Computed values

ZrSiO4 (I41/amd), interstitial Ti by r2SCAN meta-GGA -> Bader charge of the Ti atom (defect charge +4) 2.27 e, Bader charge of the Ti atom (defect charge +3) 1.99 e, Bader charge of the Ti atom (defect charge +2) 1.69 e, Bader charge of the Ti atom (defect charge -1) 1.53 e, Bader charge of the Ti atom (defect charge -2) 1.36 e